Computed values

crystal & case & theory & remark & q (E_VBM ≤ EF ≤ E_CBM, GaN) [e] \\
\hline
Ga on Si's site near the interface of SiO2 on the polar faces of GaN & 3.8 Å into the amorphous SiO2 from interface 2, the N face, (000-1), of GaN against SiO2, at a site bonded to 4 O & HISS & one site in one model; shallow levels aren't counted & -1 \\
Mg on Ga's site with added H near the interface of pseudomorphic Al0.25Ga0.75N on GaN(0001) & 4.0 Å into the Al0.25Ga0.75N from interface 1, the Ga face, (0001), of GaN against Al0.25Ga0.75N & DFT (r2SCAN) & one site in one model; shallow levels aren't counted & 0.00 \\
Mg on Ga's site with added H near the interface of Si3N4 on the polar faces of GaN & 5.9 Å deep in GaN, interface 1, Ga-face (0001) GaN/Si₃N₄ & HISS & one site in one model; shallow levels aren't counted & 0.00 \\